compound & method & remark & thermochemical threshold energy at 0 K [eV] \\
\hline
loss of neutral NH$_{2}$ on electron ionization of gas-phase Rh(NH$_{2}$) to leave Rh⁺ and 2 free electrons & r²SCAN-D4//ωB97X-D3(BJ) & not checked against measurements; an atom's spin-orbit lowering may be too small & 10.28 \\